| formula | space group | case | functional | remark | result |
|---|---|---|---|---|---|
| zinc-blende Si₀.₅Ge₀.₅ | - | H–B complex (Hᵢ–B_Ge), alloy with ordered site occupancies, energetically preferred defect structure taken separately for each charge | DD-r²SCAN | not checked against measurements | relaxation volume ΔV_rel of the 0 charge state -9.7 Å3; slope of the defect formation energy versus biaxial strain in the (001) plane (tensile positive) for charge state 0 68 meV/%; rate of change of the formation energy with uniaxial-stress tensile strain along [110], q = 0, lowest value over orientations 11 meV/%; rate of change of the formation energy with uniaxial-stress tensile strain along [110], q = 0, highest value over orientations 54 meV/% |
| diamond cubic Si | #227 | substitutional Au (Au_Si), charge 0, spin 1/2, about C1 symmetry, nucleus: Au with 4 Si at 2.38 to 2.44 Å, part of the defect, 2.44 Å from the atom with the most spin | DFT-HSE06 | not the lowest state that a search found; the ground state is unsure | local spin population from Voronoi analysis 0.173 electrons; l = 0 projected spin population in the atom's PAW sphere -0.004 electrons; p-orbital spin population in the atom's PAW sphere 0.082 electrons; d contribution to the site's PAW-sphere spin magnetisation 0.036 electrons |
| orthorhombic TiIrSi | #62 | r2SCAN cell and atomic positions, with c > a > b | DFT-r2SCAN | - | ρ₀λ product along a (constant mean free path approximation) 23.0 ×10⁻¹⁶ Ω m²; product of bulk resistivity and electron mean free path for current along b, with constant mean free path 16.8 ×10⁻¹⁶ Ω m²; resistivity–mean free path product for transport along c, constant-λ approximation 14.8 ×10⁻¹⁶ Ω m²; resistivity scaling figure of merit ρλ (constant-λ approximation, from orientation-averaged σ) 17.6 ×10⁻¹⁶ Ω m² |
| ZrCp(NMe2)3 adsorbed on hydroxylated anatase TiO2(001), with 4.7 terminal OH per nm² | - | molecularly adsorbed at 0.78 per nm² | r²SCAN+rVV10 | the real surface's reconstruction is left out; at best metastable, as a reacted form is lower in r2SCAN+rVV10 | shortest bond from adsorbate N to surface Ti 2.28 Å; d_min(H···N) for O-H···N hydrogen bonds donated by the surface 1.87 Å; largest Δr(Zr–N) upon adsorption 0.157 Å; largest Δr(Zr–C) upon adsorption -0.080 Å; largest Δr(C–H) upon adsorption 0.031 Å |